Simulation summary

MACE-MPA-0 (machine-learned potential) predicts that CoAg$_{3}$Ti$_{2}$Al$_{2}$ [#21] has a cell volume per atom of 16 Å³ per atom.
r2SCAN+D3(BJ)-ATM gives a (100)-oriented surface of Mg$_{3}$WRh$_{4}$ [#139] (d$_{slab}$ = 10.9 Å) an electronic density of states near the Fermi level (within about 0.2 eV) of 0.436 states/eV per atom.